Simulation summary

Compound, System, Method, Remark, Initial-state ΔBE(O 1s) vs. the O mean in the defect-free film [eV], Defect-induced initial-state shift in the O 1s binding energy of the same atom [eV]
amorphous InGaZnO4 cooled from the melt at 3 K/ps, "O atom (bonded to 1 In, 1 Ga and 2 Zn; 3.65 Å from the defect) at interstitial H (charge +1; as a hydroxyl; nearest metals Ga at 2.5 Å, Ga at 2.6 Å, In at 2.6 Å, In at 2.7 Å and In at 2.7 Å)", r²SCAN, "not checked against measurements; a learned potential made the glass; without the cell's charged background, about 0.2 eV higher per unit of positive charge; with the core hole its sign may differ", 0.25, 0.05